Simulation summary

PBEsol on HSE06 geometries run on monoclinic HfO2 in P21/c, vacancy of Hf, charge -1, spin 1/2, about C1 symmetry, nucleus: O with 1 O at 1.32 Å and 2 Hf at 2.17 to 2.36 Å, 1.32 Å from the atom with the most spin (remark: the state is in doubt) finished: isotropic part of the ¹⁷O hyperfine tensor = -15.0 MHz, anisotropic ¹⁷O hyperfine coupling constant b (A∥ = a + 2b) = -54.2 MHz, eQV_zz/h at the ¹⁷O nucleus = -13.0 MHz, atomic spin population (Voronoi partitioning) = 0.320 electrons
r2SCAN+rVV10 run on otherwise clean pseudomorphic Si0.5Ge0.5(001)-2×1 on Si (−2.0% in-plane strain), reaction SiCl2* → SiCl* + Cl* (decomposition of an adsorbed fragment; the group's Cl moves to a surface Si atom that is two bonds from its site) bridging the two atoms of one dimer (Si and Si), slab model with a 2.36 nm² lateral cell (remark: one random arrangement of the alloy) finished: ΔE_ZPE of activation = -0.02 eV, change in zero-point energy on reaction = -0.01 eV
DFT-HSE06 run on Se-site Ti in free-standing 2H-MoSe2 single layer (remark: such values missed their lab check) finished: trap level Et − Ev (1+/0) = 0.28 eV, donor ionization energy (1+/0) = 1.69 eV, charge-state transition energy E(+1/0) on the absolute vacuum scale = -5.44 eV
binary-encounter-Bethe (BEB) theory on Hartree-Fock orbitals with an ωB97M-V threshold run on gaseous Zn(dmae)2, name: bis(2-dimethylaminoethoxo)zinc (remark: not checked against measurements) finished: peak value of the total electron ionisation cross-section Q_ion = 29.7 Å², electron impact energy at maximum σ_ion = 84 eV
LAK on r2SCAN geometries run on amorphous In-Zn-O with In:Zn = 1:3, In atom (with a share of the trapped electrons; neighbours O at 2.11, 2.21, 2.30 and 2.38 Å; nearest metal Zn at 2.86 Å; 1.42 Å from the defect) at an O vacancy holding one H (charge -1; as H on metal; the missing O was bonded to 1 In and 3 Zn; nearest metals In at 1.4 Å, Zn at 1.8 Å, Zn at 2.1 Å, Zn at 2.7 Å and Zn at 3.3 Å) (remark: such values missed their lab check, which had only other elements; a learned potential made the glass; it may ionize in a larger cell; metals trap two of the electrons, and in HSE06 such forms are almost never as stable as charge +1) finished: ¹¹⁵In nuclear quadrupole coupling constant (C_Q) = 169 MHz, quadrupolar asymmetry = 0.38
harmonic transition-state theory on rev-vdW-DF2 run on BH2OC(CF3)(CHC(CF3)(O))* → hfac* + BH2* on Ir(211), hfac: hexafluoroacetylacetonate (remark: this method missed its lab check on barriers; a lower path, on which other bonds change too, may exist; the barrier may be far too high, as the path may not begin at the reactant's lowest pose; further bonds break past the saddle) finished: log10 of the reverse rate constant in s⁻¹ at 300 °C, per site at unit coverages = 3.9, log10 of the reactive sticking coefficient at 300 °C = 0.0
DFT-r2SCAN run on 4H-silicon carbide, copper substitutional on silicon (Cu_Si), Si_h site, net magnetic moment 2 μB when the charge is +1 and 3 μB when it is 0 (remark: the spin is unsure; one charge would lose its carrier to a band; this method missed its lab check) finished: trap level Et − Ev (1+/0) = -0.02 eV, donor ionization energy (1+/0) = 2.62 eV
one-shot HSE06 on r2SCAN+rVV10 orbitals and geometries run on Pbcn TiO2 (110) slab model (α-PbO2 prototype, 2 cation layers, no substrate), indices based on a 4.5 × 5.5 × 4.9 Å unit cell, bare surfaces (remark: not checked against measurements) finished: surface energy σ (mean of both faces) = 0.8 J m-2
DFT-HSE06 run on low quartz (silica), nitrogen in an interstitial position (N_i), charge 0, spin 1/2, about C1 symmetry, nucleus: N with 1 O at 1.31 Å and 2 Si at 1.74 Å, part of the defect, 1.31 Å from the atom with the most spin finished: smallest-magnitude principal value of the ¹⁴N hyperfine tensor = -8.86 MHz, intermediate-magnitude principal value of the ¹⁴N hyperfine tensor = -9.36 MHz, ¹⁴N HFC tensor principal value of greatest magnitude = 49.4 MHz, core contribution to A_iso(¹⁴N) = -18.8 MHz
RPBE-D3//r2SCAN+rVV10 run on Cl2 adsorbed on fluorinated wurtzite ZnO(10-10), with 11.9 F per nm², coverage 0.75 per nm², intact (remark: not checked against measurements; the surface is metastable, as it has a lower form) finished: adsorption energy, defined as E(adsorbate/surface) − E(surface) − E(free adsorbate) = -0.15 eV
DFT-PBEsol run on Ag segregated at the Σ5 (210)[001] symmetric tilt grain boundary in bcc Mo, Γ = 1/0.89 atoms/nm² (remark: only its sign in r2SCAN was checked against measurements) finished: ΔW_sep per solute atom (Rice-Wang), as-cleaved solute site, negative for embrittlement = -0.41 eV
DD-PBE0 run on one N atom replacing one O atom in a-InGaZnO4 at a reduced density of 4.75 g/cm³, O site originally coordinated by Ga (1.80 Å) and two Zn (1.91, 2.10 Å), EF at the CBM, referenced to ½N2 and ½O2 (remark: a learned potential made the glass; not checked against measurements, and a related check on crystals missed; a single hole may be bound too weakly; one site in one model) finished: E_f (q = 0) = 4.48 eV